Crystal	Case	Method	Remark	Hirshfeld charge on W [e]	Hirshfeld charge on H [e]	Least positive Hirshfeld partial charge among the fluorine atoms [e]	Most positive Hirshfeld charge on a single F atom [e]	Hirshfeld N$_α$ − N$_β$ for the W atom	Hirshfeld N$_α$ − N$_β$ for the H atom
gaseous WHF3⁻	doublet, anion of: trifluorohydridotungsten	ωB97X-D3(BJ)	a ground state's spin is unsure	0.08	-0.22	-0.36	-0.25	0.92	0.02